HSE06 on r2SCAN geometries gives an O atom (bonded to 3 In and 1 Zn; 3.86 Å from the defect) at interstitial H (charge -1; as H on metal; nearest metals Zn at 1.6 Å, Zn at 2.6 Å, Ga at 2.7 Å, Zn at 3.1 Å and In at 3.1 Å) in low-density amorphous structure of InGaZnO₄ at 5.24 grams per cubic centimetre (remark: such values missed their lab check; a learned potential made the glass; usually not the lowest form at this charge; the sign means little, as η is near 1) an electric quadrupole coupling constant C_Q of the O-17 nucleus of -2.70 MHz.